formula	symmetry	case	theory	remark	highest-frequency Γ mode without LO–TO splitting [cm^-1]
PbSi5	C2/m	-	PET-OMAD-S (machine-learned potential)	without LO-TO splitting	482
tetragonal Cd2AsBr	I-42d	-	HISS	without LO-TO splitting	254
HfSeTe	P3m1	-	r2SCAN+rVV10	without LO-TO splitting	204
trigonal Mo4S3SeTe4	P3m1	under biaxial strain of +1.6% in the (0001) plane	rVV10	without LO-TO splitting	390
CsMgN3O6	R3	-	r²SCAN	without LO-TO splitting	1422
tetragonal Ta3Nb4	I4/mmm	under biaxial strain of -1.5% in the (110) plane	PBEsol	without LO-TO splitting	216
monoclinic Ag2Sc2S3Se	C2	-	r²SCAN	without LO-TO splitting	350
trigonal tricalcium dinitride	P-3m1	-	SOGGA	without LO-TO splitting	408
rhombohedral Cr3N2	R-3m	-	PET-OMat-S (machine-learned potential)	without LO-TO splitting	536
tetragonal HfNb2N	P4/nmm	under biaxial strain of +1% in the (001) plane	r²SCAN	without LO-TO splitting	560
tetragonal Li2TlPO4	I-42m	-0.5% axial strain in the [100] direction	HSE06	without LO-TO splitting	1000
rhombohedral ScAlSb2S6	R3m	-	r2SCAN+D3(BJ)	without LO-TO splitting	383
tetragonal TaNb2Pd3	P4/mmm	-	SG4	without LO-TO splitting	212
orthorhombic MnFe2Ge3	Cmmm	-	r²SCAN	without LO-TO splitting	314
tetragonal KMgBi	P4/nmm	external pressure of 2 GPa	PET-MAD-S 1.6 (machine-learned potential)	without LO-TO splitting	293
rhombohedral barium tetrathiophosphate	R-3m	-	r²SCAN	without LO-TO splitting	570